Computed values

Cd4Hg2SSe5 (P3m1, No. 156) / DFT (PBE) / a-axis length: 4.361 Å / lattice parameter c: 21.40 Å / crystal density: 6.019 g cm⁻³ / ⟨d_NN⟩: 2.662 Å / shortest Cd–X distance (X in the first shell): 2.621 Å / maximum distance from Cd to its first-shell neighbors: 2.691 Å